PET-OMat-S (machine-learned potential) run on Ag6InSn (P4/mmm, #123) finished: lowest optical phonon frequency at Γ (imaginary shown as negative) = 56.96 1/cm
r2SCAN run on MgZnPI (P3m1), +1.6% biaxial strain in the (0001) plane finished: lowest optical phonon frequency at Γ (imaginary shown as negative) = 48.65 1/cm
LDA run on 1T-PtSe2 (P-3m1) finished: lowest optical phonon frequency at Γ (imaginary shown as negative) = 162.7 1/cm
PBEsol run on Cl3SbSr3 (Pm-3m, #221) finished: lowest optical phonon frequency at Γ (imaginary shown as negative) = 44.63 1/cm, mean clamped-ion dielectric constant = 4.528, orientationally averaged refractive index in the long-wavelength limit = 2.128, refractive index difference ne − no = 0.000